Computed values

1. SbTaSe4 [Cm]: PBE+D3(BJ) density of states within about 0.2 eV of the Fermi level 0.335 states/eV per atom
2. Ge3 Si2 Sn1 [Pmn2<sub>1</sub>, No. 31], (100) face, 6.2 Å thick hydrogen-passivated film: DFT-PBE theoretical band gap 1.41 eV
3. SnSi (tin silicide) [Pmma, No. 51]: DFT (LDA) formation energy 0.14 eV/atom
4. intermetallic La<sub>3</sub>ScIn<sub>2</sub> [P-3m1, No. 164], (10-10) face, 19.2-Å-thick slab: DFT-PBE mean distance to the nearest neighbour 3.257 Å, distance between the film's outermost nuclei 17.65 Å, shortest distance between two atoms 3.147 Å